DFT results

Task: estimate the a collision-limit estimate on r2SCAN-D4//PBE0-D3(BJ) result for the gas-phase reaction GeHMe3 → GeHMe2 + Me (remark: not checked against measurements).
Answer: maximum possible log10 k∞ at 200 °C, k∞ in s⁻¹ -15.2, maximum possible log10 k∞ at 300 °C, k∞ in s⁻¹ -9.3 and maximum possible log10 k∞ at 400 °C, k∞ in s⁻¹ -5.1

Task: estimate the a collision-limit estimate on ωB97M-V//PBE0-D3(BJ) result for the gas-phase reaction TiEt(OMe)3 → Ti(OMe)3 + Et (remark: not checked against measurements).
Answer: maximum possible log10 k∞ at 200 °C, k∞ in s⁻¹ -2.2, maximum possible log10 k∞ at 300 °C, k∞ in s⁻¹ 1.9 and maximum possible log10 k∞ at 400 °C, k∞ in s⁻¹ 4.8

Q: What does a collision-limit estimate on CCSD(T)//PBE0-D3(BJ) give for the gas-phase reaction GaF3(C2H4) → GaF3 + C2H4 (remark: not checked against measurements)?
A: The maximum possible log10 k∞ at 200 °C, k∞ in s⁻¹ is 9.2, the maximum possible log10 k∞ at 300 °C, k∞ in s⁻¹ is 10.5 and the maximum possible log10 k∞ at 400 °C, k∞ in s⁻¹ is 11.3.

Q: What does a collision-limit estimate on r2SCAN-D4//PBE0-D3(BJ) give for the gas-phase reaction SnCl3(OiPr) → SnCl3 + OiPr (remark: not checked against measurements)?
A: The maximum possible log10 k∞ at 200 °C, k∞ in s⁻¹ is -12.0, the maximum possible log10 k∞ at 300 °C, k∞ in s⁻¹ is -6.5 and the maximum possible log10 k∞ at 400 °C, k∞ in s⁻¹ is -2.6.

Task: estimate the a collision-limit estimate on r2SCAN-D4//PBE0-D3(BJ) result for the gas-phase reaction YCl2Br → YCl2 + Br (remark: not checked against measurements).
Answer: maximum possible log10 k∞ at 200 °C, k∞ in s⁻¹ -33.5, maximum possible log10 k∞ at 300 °C, k∞ in s⁻¹ -24.8 and maximum possible log10 k∞ at 400 °C, k∞ in s⁻¹ -18.7

Task: estimate the a collision-limit estimate on r2SCAN-D4//PBE0-D3(BJ) result for the gas-phase reaction Zr(OMe)4(NMe3) → Zr(OMe)4 + NMe3 (remark: not checked against measurements).
Answer: maximum possible log10 k∞ at 200 °C, k∞ in s⁻¹ 9.6, maximum possible log10 k∞ at 300 °C, k∞ in s⁻¹ 10.9 and maximum possible log10 k∞ at 400 °C, k∞ in s⁻¹ 11.8

Q: What does a collision-limit estimate on ωB97M-V//PBE0-D3(BJ) give for the gas-phase reaction AgCp → Ag + Cp (remark: not checked against measurements)?
A: The maximum possible log10 k∞ at 200 °C, k∞ in s⁻¹ is -0.4, the maximum possible log10 k∞ at 300 °C, k∞ in s⁻¹ is 2.5 and the maximum possible log10 k∞ at 400 °C, k∞ in s⁻¹ is 4.6.

Q: What does a collision-limit estimate on ωB97M(2)//PBE0-D3(BJ) give for the gas-phase reaction Ga(MeCp)3 → Ga(MeCp)2 + MeCp (remark: not checked against measurements)?
A: The maximum possible log10 k∞ at 200 °C, k∞ in s⁻¹ is -6.8, the maximum possible log10 k∞ at 300 °C, k∞ in s⁻¹ is -1.9 and the maximum possible log10 k∞ at 400 °C, k∞ in s⁻¹ is 1.6.